DFT results

compound; case; method; smallest Sc–H separation [Å]; smallest Sc–N separation [Å]
gaseous ScH(NEtMe)2⁺; doublet, rearranged, cation of: bis(ethylmethylamido)hydridoscandium; ωB97X-D3(BJ); 1.804; 1.910